Calculated properties

rev-vdW-DF2 predicts that the reaction Hf(NH3)F3* → HfF3* + NH3* on Hf/N-terminated HfN(100) has a transition-state Hf–N bond length for the bond being broken of 2.52 angstrom, an imaginary frequency of the transition state (magnitude, rigid slab) of 74 1/cm, a net Bader charge on the adsorbate in the activated complex of -0.28 e and a zero-point energy correction to the forward activation energy of 0.01 eV.